Crystal & Symmetry & System & Method & Remark & Result \\
\hline
H interstitial in amorphous Ga$_2$O$_3$ & - & sample #6 (180 atoms), Fermi level at the CBM, relative to ½H$_2$ & DD-PBE0 & a learned potential made the glass; not checked against measurements; includes a lasting rearrangement of the glass & formation energy of a hydroxyl with two nearby trapped electrons at the most stable site in charge state -1 -0.66 eV \\
bare TiN(100) & - & reaction MoO2Cl2 → MoO2Cl2* (between the inhibitors) at a full inhibitor layer of aniline (bound by aniline → C6H6N* + ½ H2; 4.5 per nm²), 1.78 nm² cell, gas at 10 Pa & transition-state theory on r²SCAN+rVV10 & not checked against measurements; from a constrained structure, not a true saddle; the top may be a constrained point on the way into the layer; with estimated vibrations & log10 of the rate constant of the reverse reaction in s⁻¹ at 400 °C -12.8; log10 of the probability of reaction per gas-surface collision at 400 °C -10.9 \\
freestanding anatase-phase (I41/amd) TiO$_2$ nanosheet with (101) faces and 4 cation layers & - & relaxed in-plane lattice parameters, as-cut surface areas, clean surfaces & r²SCAN+rVV10 & not checked against measurements & ECoN in cation layer 1 from the surface (mean of both sides) 5.1; ECoN in cation layer 2 from the surface (mean of both sides) 5.9 \\
Si & - & Zn$_{\mathrm{Si}}$–V$_{\mathrm{Si}}$ complex, charge -1, spin 1/2, about Cs symmetry, nucleus: Si with 4 Si at 2.35 to 2.36 Å, 3.98 Å from the atom with the most spin, mean of 2 alike & DD-PBE0 on HSE06 geometries & - & net unpaired spin inside the atomic Voronoi polyhedron 0.020 electrons \\
amorphous In-Zn oxide (In:Zn = 1:1) & - & O atom (bonded to 3 In; to 4 In without the defect; 2.74 Å from the defect) at an O vacancy holding two H (charge 0; as two H on metals; the missing O was bonded to 4 In; nearest metals In at 2.1 Å, In at 2.1 Å, In at 2.3 Å, In at 2.5 Å and In at 3.5 Å) & LAK on r²SCAN geometries & such values missed their lab check; a learned potential made the glass; includes a lasting rearrangement of the glass & C_Q(¹⁷O) 4.53 MHz \\
M-phase (P21/c) ZrO$_2$ ($\bar{1}$11) film with 5 layers of metal ions and vacuum on both sides & - & H$_2$O coverage of 5 per 44 Å² on each side & one-shot HSE06 on r²SCAN+rVV10 orbitals and geometries & not checked against measurements; some molecules are loosely bound and turn easily; sensitive to the arrangement of H; the k-mesh can miss a band edge & electron affinity from the bulk CBM, averaged over both surfaces 1.18 eV \\
amorphous Ga-Zn oxide (Ga:Zn = 1:2) & - & O atom (neighbours Zn at 1.89 Å (which has 4 O), Zn at 1.92 Å (4 O), Zn at 1.95 Å (4 O); 2.45 Å from the defect) at an O vacancy (charge +1; the missing O was bonded to 2 Ga and 2 Zn; nearest metals Ga at 1.7 Å, Zn at 2.4 Å, Zn at 2.7 Å, Ga at 2.9 Å and Zn at 3.3 Å) & HSE06 on r²SCAN geometries & not checked against measurements; a learned potential made the glass; it may ionize in a larger cell; this form is never the stable one in HSE06 & ¹⁷O Fermi contact term -43.2 MHz; smallest-magnitude principal value of the ¹⁷O hyperfine tensor -34.1 MHz; intermediate-magnitude principal value of the ¹⁷O hyperfine tensor -34.4 MHz; largest-magnitude ¹⁷O A-tensor principal component -61.2 MHz \\
reaction Cu(CH3C(O)CHC(CH2)O)(acac)* → Cu(acac)* + CH3C(O)CHC(CH2)O* on Al-terminated θ-CuAl2(001) & - & acac: acetylacetonate & RPBE//rev-vdW-DF2 & this method puts whole depositions too far uphill; the surface itself rearranges; a bond is so stretched that an adsorbate may be little more than its pieces & Δ$_r$E for separately adsorbed species -0.90 eV \\
ZnO in its bulk form & P63mc & etch reaction ZnO(s) + 2 Hdmae(g) → Zn(dmae)2(g) + H2O(g) (dmae = 2-dimethylaminoethoxide) & r²SCAN+rVV10 & - & overall reaction energy per removed atom 1.01 eV \\
amorphous In-Ga-Zn oxide (In:Ga:Zn = 5:1:6) & - & O atom (neighbours Zn at 1.94 Å (which has 3 O), In at 2.09 Å (6 O), In at 2.16 Å (6 O); 3.1 Å from the defect) at an O vacancy (charge 0; the missing O was bonded to 1 In, 1 Ga and 1 Zn; nearest metals Zn at 1.5 Å, Ga at 1.7 Å, In at 2.7 Å, Zn at 3.2 Å and Zn at 3.4 Å), 1 eV broadening, energy scale calibrated to ZnO's measured peak & r²SCAN with a full core hole & not checked against measurements; a learned potential made the glass; it may ionize in a larger cell & oxygen K-edge photoabsorption cross section at peak 1 of 5 0.73 Mb; σ$_{peak}$ (O K-edge, 2nd of 5 peaks) 0.67 Mb; σ$_{peak}$ (O K-edge XAS, peak 3 of 5) 0.85 Mb; absolute height of the 4th of 5 oxygen K-edge XAS peaks 0.85 Mb; absolute height of the 5th of 5 oxygen K-edge XAS peaks 0.36 Mb \\
the reaction cyclo[CCH2CH2CHCCH2CH2CH]* + O* → cyclo[CCH2CH2CHCCHCH2CH]* + OH* on Ir(111) & - & - & harmonic transition-state theory on RPBE//rev-vdW-DF2 & - & log10 of the forward reaction rate per site in s⁻¹ at unit coverages and 200 °C 1.1; log10 of the forward reaction rate per site in s⁻¹ at unit coverages and 300 °C 3.2; log10 of the forward reaction rate per site in s⁻¹ at unit coverages and 400 °C 4.7; log10 of the site-normalized backward rate constant in s⁻¹ at unit coverages, 300 °C 2.2 \\
reaction Mo(PF3)6(g) + 18 chd(g) → Mo(s) + 18 C6H6(g) + 6 PH3(g) + 18 HF(g) & - & chd: 1,3-cyclohexadiene & r²SCAN+rVV10//rev-vdW-DF2 & this method missed its lab check, putting depositions too far uphill & reaction energy (electronic) 10.42 eV; free energy of reaction, ΔG$_r$, at 200 °C and a partial pressure of 1 bar for each gas -7.19 eV; free energy of reaction, ΔG$_r$, at 300 °C and a partial pressure of 1 bar for each gas -10.35 eV; free energy of reaction, ΔG$_r$, at 400 °C and a partial pressure of 1 bar for each gas -13.54 eV \\
pristine RuAl (110) facet & - & C atom (bonded to 2 H, O and C; one of 4 alike) of intact adsorbed Si(OEt)4, areal coverage of 1.00 per square nanometer & RPBE ΔSCF on r²SCAN+rVV10 geometries & its lab check passed, but had no case like this; at best metastable, as a reacted form is lower & Fermi-referenced C 1s XPS binding energy calibrated to a single measured peak 286.08 eV \\
corundum (Al$_2$O$_3$) & - & point defect Nb$_{\mathrm{Al}}$, net charge +2 per defect, number density 1 x 10^20/cm^3, scattering by free charge carriers excluded & PBEsol (partly with r²SCAN force constants) + T-matrix and Boltzmann transport & the same calculation in r2SCAN missed its lab check on dopants that give free carriers & average defect scattering rate of 2 THz phonons from mass contrast alone 0.61 ns⁻¹; average defect scattering rate of 3 THz phonons from mass contrast alone 4.7 ns⁻¹; average defect scattering rate of 4 THz phonons from mass contrast alone 32 ns⁻¹; average defect scattering rate of 6 THz phonons from mass contrast alone 170 ns⁻¹; average defect scattering rate of 8 THz phonons from mass contrast alone 76 ns⁻¹; average defect scattering rate of 12 THz phonons from mass contrast alone 37 ns⁻¹ \\
helium–strontium neutral-atom pair in isolation & - & lowest state found, referenced to the free atoms & scalar-relativistic Hartree-Fock & not checked against measurements & interaction potential at an internuclear distance of 0.07 Å 9117.5 eV; interaction potential at an internuclear distance of 0.1 Å 5344.0 eV; interaction potential at an internuclear distance of 0.125 Å 3715.9 eV; interaction potential at an internuclear distance of 0.15 Å 2697.3 eV; interaction potential at an internuclear distance of 0.2 Å 1557.8 eV; interaction potential at an internuclear distance of 0.25 Å 994.3 eV \\
ionizing collision of an electron with a free BaI molecule yielding Ba + I⁺ + 2e & - & - & r²SCAN-D4//ωB97X-D3(BJ) & not checked against measurements; the neutral has a lower form & minimum energy thermochemically required for the reaction at 0 K 14.01 eV \\
aqueous half-reaction [TeOF5]⁻ + 2 H⁺ + 2 e⁻ ⇌ [TeF5]⁻ + H2O & - & - & PBE0-D3(BJ)/SMD//B3LYP-D4 with no outer waters & the same calculation in ωB97M-V/SMD missed its lab check; the method's mean absolute error on like measurements is 0.38 V & standard reduction potential on the SHE scale 1.37 V \\
amorphous phase of In-Ga-Zn-O with 3:1:1 cation stoichiometry & - & O atom (neighbours In at 2.10 Å (which has 6 O), In at 2.12 Å (5 O), In at 2.14 Å (6 O)), melt-quench model no. 3, without defects, 1 eV smearing, energy calibration from the experimental ZnO peak position & r²SCAN with half a core hole & such values missed their lab check; a learned potential made the glass & oxygen K-edge photoabsorption onset (defined by σ reaching 0.25 Mb) 531.12 eV; O K-edge XAS centroid (528–548 eV) 538.26 eV; energy position of peak 1 of 4 in the O K-edge X-ray absorption near-edge structure 533.3 eV; O K-edge NEXAFS peak energy (2nd peak out of 4) 536.7 eV; energy of the 3rd of 4 peaks in the O K-edge XAS spectrum 538.6 eV; energy of the 4th of 4 peaks in the oxygen K-edge X-ray absorption spectrum 544.9 eV \\
amorphous InGaZnO$_4$ cooled from the melt at 270 K/ps & - & O atom (bonded to 2 In, 1 Ga and 1 Zn; 3.73 Å from the defect) at interstitial H (charge +1; as a hydroxyl; nearest metals Ga at 2.3 Å, Zn at 2.5 Å, Zn at 2.6 Å, Ga at 2.6 Å and Zn at 2.8 Å) & LAK on r²SCAN geometries & such values missed their lab check; a learned potential made the glass; includes a lasting rearrangement of the glass & C_Q(¹⁷O) 2.82 MHz \\
MgO & - & point defect N$_{\mathrm{O}}$, charge state q = 0, spin S = 1/2, defect density 1×10²⁰ cm⁻³ & HSE06 (partly with r²SCAN force constants) + T-matrix and Boltzmann transport & the same calculation in r2SCAN missed its lab check; leaves out scattering by the defect's spin or reorientation; the change in the bonds probably reaches beyond the atoms calculated & lattice thermal conductivity κ$_L$ at 200 K 68.8 W m-1 K-1; lattice thermal conductivity κ$_L$ at 400 K 34.4 W m-1 K-1; lattice thermal conductivity κ$_L$ at 600 K 22.2 W m-1 K-1 \\
quartz (SiO$_2$) & P3$_2$21 & point defect Mg$_{\mathrm{Si}}$, charge -1, spin 1/2, about C1 symmetry, nucleus: Si with 4 O at 1.60 to 1.65 Å, 1.65 Å from the atom with the most spin & PBEsol on HSE06 geometries & HSE06, which gave the structure, may spread the hole too far & net unpaired spin inside the atomic Voronoi polyhedron -0.001 electrons \\
surface step CH$_3$C(O)CHC(CH$_2$)O* + O* → CH$_2$C(O)CHC(CH$_2$)O* + OH* on the (10$\bar{1}$1) face of ruthenium & - & - & r²SCAN+rVV10//rev-vdW-DF2 & the same calculation in rev-vdW-DF2 missed its lab check & transition-state energy relative to the separately adsorbed reactants 1.01 eV \\
gaseous Si(CH3)3(N(CH2)(CH3)) & - & - & ωB97X-D3(BJ) & - & dipole moment 1.08 D \\
am-In$_2$O$_3$ & - & O atom (bonded to 3 In; 2.57 Å from the defect) at an O vacancy holding two H (charge 0; as two H on metals; the missing O was bonded to 4 In; nearest metals In at 2.0 Å, In at 2.2 Å, In at 2.3 Å, In at 2.6 Å and In at 3.7 Å) & HSE06 on r²SCAN geometries & such values missed their lab check; a learned potential made the glass & C_Q(¹⁷O) 4.74 MHz \\
bare NiAl(110) & - & C atom (bonded to 3 H and N; C-N 1.47 Å; one of 6 alike) of intact adsorbed Ti(NMe2)4, coverage 1.08 per nm² & PBEsol ΔSCF on r²SCAN+rVV10 geometries & its lab check passed, but had no case like this & Fermi-referenced C 1s XPS binding energy calibrated to a single measured peak 285.36 eV \\
reaction Rh(EtCp)(chd)* + O* → Rh(cyclo[C(CHCH3)CHCHCHCH])(chd)* + OH* on Rh(111) & - & chd: 1,3-cyclohexadiene & r²SCAN+rVV10//rev-vdW-DF2 & the same calculation in rev-vdW-DF2 missed its lab check; the slab's lower magnetic state isn't used & transition-state energy relative to the separately adsorbed reactants 1.12 eV \\
(10$\bar{1}$0) surface of GaN with one OH bonded to each outermost gallium atom and one H to each outermost nitrogen atom & - & etch step *Ga + *OH + HBr(g) → *Ga-Br + H2O(g) (HBr turning OH into H2O), 0.99 nm² surface cell & transition-state theory on rev-vdW-DF2//r²SCAN+rVV10 & not checked against measurements; a higher saddle may lie on the way; the saddle covers only a later part of the step & lg(k/s⁻¹) for surmounting the energy barrier from the path's initial geometry at 25 °C 7.0; lg(k/s⁻¹) for surmounting the energy barrier from the path's initial geometry at 250 °C 9.4; lg(k/s⁻¹) for surmounting the energy barrier from the path's initial geometry at 600 °C 10.8 \\
4H-SiC & - & C$_{\mathrm{i}}$–H$_{\mathrm{i}}$ complex, 4H polytype, charge 0, spin 1/2, about Cs symmetry, nucleus: C with 4 Si at 1.85 to 1.91 Å, 2.75 Å from the atom with the most spin, mean of 2 alike & DD-PBE0 on HSE06 geometries & - & carbon-13 contact hyperfine coupling 29.5 MHz; dipolar part of the ¹³C hyperfine interaction, (A∥ − A$_{iso}$)/2 2.94 MHz; net unpaired spin inside the atomic Voronoi polyhedron 0.030 electrons \\
amorphous In-Ga-Zn oxide (In:Ga:Zn = 1:2:1) & - & Ga atom (bonded to 5 O; 3.87 Å from the defect) at an O vacancy holding two H (charge 0; as two H on metals; the missing O was bonded to 3 In; nearest metals In at 2.1 Å, In at 2.1 Å, In at 2.1 Å, Ga at 3.2 Å and Zn at 3.7 Å) & r2SCAN & not checked against measurements; a learned potential made the glass; with the core hole its sign may differ & Ga 1s BE shift (initial state only) vs. mean Ga BE of the defect-free film 0.18 eV; initial-state chemical shift of the Ga 1s XPS binding energy from the same atom's defect-free value -0.08 eV \\
wurtzite AlN & P63mc & vacancy of N next to interstitial H, charge +1, spin 1/2, about C1 symmetry, nucleus: H with 2 Al at 1.76 to 1.79 Å, part of the defect, 2.47 Å from the atom with the most spin & HSE06 & this charge is never the stable one & ¹H A-tensor principal component of least magnitude 121 MHz; intermediate-magnitude principal value of the ¹H hyperfine tensor 124 MHz; largest-magnitude principal value of the ¹H hyperfine tensor 150 MHz \\
P42/nmc-phase Hf$_{0.5}$Zr$_{0.5}$O$_2$ whose cation sites are 12.5% Gd and whose O sites are 3.12% vacant, the vacancies compensating the dopant & - & epitaxially strained to the (001) plane of the polar phase at +2% biaxial strain, in its own lowest-energy orientation, single Hf$_{14}$Zr$_{14}$Gd$_4$O$_{62}$ SQS & r²SCAN+rVV10 & the tetragonal cell is distorted, and is tetragonal only on average & mass density 7.941 g/cm^3; effective polar-mode frequency 248 cm-1 \\
one Bi atom on substrate-free monolayer 1H-WSe$_2$ with an isolated O_Se point defect in the top Se sublayer & - & - & r²SCAN+rVV10 & this method missed its lab check & adsorption energy at the most stable site, relative to the isolated atom (positive = bound) 0.44 eV; ΔE$_{TS}$ for atom permeation, referenced to the gas-phase atom 5.85 eV; most favourable site energy per Bi atom relative to bulk Bi 2.10 eV; ΔE$_{TS}$ for passing through the sheet (ref. bulk Bi) 8.40 eV; energy of the most strongly bound site measured from the adatom state on the pristine sheet -0.15 eV; energy relative to an adatom on the pristine sheet at the transition state for passing through 6.14 eV \\